Q: What does r²SCAN on r²SCAN+rVV10 geometries give for the reaction Ti-O + HF → Ti-F + H-O of one molecule with one Ti-O bond in amorphous TiO2 (at one 1.78 Å bond picked for a low transition state, with the attacked Ti bonded to 5 O, and the leaving O to 2 Ti at an angle of 131° to the bond) (remark: barely checked against measurements; a learned potential made the glass; other bonds change too; probably about 0.2 eV too low, to judge by coupled cluster on molecules; the search is unsure in glasses with a metal; the attacked bond doesn't fully break; the energy may include a settling of the glass)?
A: The transition-state energy (relative to the free gas and the empty glass) is 0.00 eV.

When NW (δ, WC-type, P-6m2) is measured, the formation enthalpy is -24.5 kJ/mol (298 K).
Task: estimate the DFT-r2SCAN result for NW (Pm-3m).
Answer: formation energy -0.45 eV/atom